Simulation summary

Q: What does PBEsol on r2SCAN geometries give for the model's 4 W atoms bonded to 13 W in the electrode in a stack of W(110)/a-HfO<sub>2</sub>/W(110) MIM structure with 6.2 added oxygen atoms per nm² (remark: atoms' shifts narrowly missed their lab check; one small model of the interface; the stack has a lower, rebuilt form)?
A: The mean initial-state W 4f binding-energy shift (relative to the mean line inside the electrode) is -0.08 eV, the lowest initial-state W 4f binding-energy shift (relative to the mean line inside the electrode) is -0.11 eV and the highest initial-state W 4f binding-energy shift (relative to the mean line inside the electrode) is -0.03 eV.

Q: What does PBEsol on r2SCAN geometries give for the model's 20 W atoms bonded to 13 W in the electrode in a stack of orthorhombic Hf<sub>0.5</sub>Zr<sub>0.5</sub>O<sub>2</sub> sandwiched between W(001) electrodes (remark: atoms' shifts narrowly missed their lab check; one small model of the interface)?
A: The mean initial-state W 4f binding-energy shift (relative to the mean line inside the electrode) is -0.12 eV, the lowest initial-state W 4f binding-energy shift (relative to the mean line inside the electrode) is -0.29 eV and the highest initial-state W 4f binding-energy shift (relative to the mean line inside the electrode) is 0.06 eV.